DFT results

Q: What does DFT (r2SCAN) give for an O atom (neighbours Ga at 1.85 Å (which has 4 O), Zn at 2.04 Å (5 O), In at 2.10 Å (6 O); 3.09 Å from the defect) at an O vacancy holding one H (charge -1; as H on metal; the missing O was bonded to 2 In, 1 Ga and 1 Zn; nearest metals Zn at 1.6 Å, In at 2.0 Å, In at 2.7 Å, Ga at 3.3 Å and Zn at 3.4 Å) in InGaZnO4 in a low-density amorphous state at 5.53 g/cm³ (remark: such values missed their lab check; a learned potential made the glass; metals trap two of the electrons, and in HSE06 such forms are almost never as stable as charge +1; includes a lasting rearrangement of the glass)?
A: The NQCC C_Q for ¹⁷O is 3.97 MHz and the EFG asymmetry parameter η is 0.55.